formula, system, functional, remark, "H(298 K) − ΣH(free reactants, 298 K) [kJ mol⁻¹]"
intermediate of the gas-phase ligand exchange Cu(dmap)2 + BH3 → CuH(dmap) + BH2OCH(CH2N(CH3)2)(CH3), "doublet, with both the old and the new bonds; dmap: 1-dimethylamino-2-propoxide", PBE0-D3(BJ)//ωB97X-D3(BJ), not checked against measurements, -152.6
prereactive complex in the gas-phase abstraction reaction of Zn(C2H5)2 with OH forming Zn(CH3CH)(C2H5) and H2O, doublet spin state, ωB97M-V//ωB97X-D3(BJ), not checked against measurements, -169.3
prereaction complex for MoO2Br2(g) + Si(OSiH3)3(g) → MoOBr2(g) + Si(O)(OSiH3)3(g), "doublet; second reactant: a molecular model of an E′ centre, which is a threefold Si with an unpaired electron; surface modeled: silica", ωB97M-V//ωB97X-D3(BJ), not checked against measurements, -31.0
product complex of the gas-phase reaction Al(CH3CH(CH3)O)(CH3)2 + SiH(NH2)3 → AlH(CH3CH(CH3)O)(CH3) + Si(CH3)(NH2)3, singlet; second reactant: a molecular model of a hydride on nitride; surface modeled: silicon nitride, PBE0-D3(BJ)//ωB97X-D3(BJ), not checked against measurements, -127.0
prereaction complex for the ligand exchange RuF5(g) + AlCl3(g) → RuClF4(g) + AlCl2F(g), total spin 3/2, ωB97M-V//ωB97X-D3(BJ), not checked against measurements; spin-contaminated, -113.0
the reactant complex of the gas-phase oxidative addition RhCp(CO) + CH3OH → RhH(CH3O)Cp(CO), singlet, PBE0-D3(BJ)//ωB97X-D3(BJ), not checked against measurements, -80.5
product complex (PC) for the ligand exchange MoOF4(g) + BH3(g) → MoH(O)F3(g) + BH2F(g), S = 0, PW6B95-D3(BJ)//ωB97X-D3(BJ), not checked against measurements, -60.0
product complex of the gas-phase protolysis Ru(EtCp)(dmpd) + N2H4 → Ru(NH2NH)(EtCp) + Hdmpd, "singlet; Hdmpd: 2,4-dimethyl-1,3-pentadiene, dmpd: 2,4-dimethylpentadienyl", ωB97M-V//ωB97X-D3(BJ), not checked against measurements, 44.9